compound & space group & functional & G [GPa] & modulus of elasticity [GPa] & Poisson ratio (ν) & crystal density [g/cc] & bulk modulus −V(∂P/∂V) [GPa] & universal anisotropy factor A$_U$ \\
\hline
orthorhombic perovskite calcium zirconium sulfide & - & r2SCAN & 40.8 & 104 & 0.27 & 3.39 & 73.5 & 0.43 \\
Co$_7$Mn$_9$ & No. 221 & r2SCAN & 106 & 264 & 0.24 & 7.96 & 172 & 0.28 \\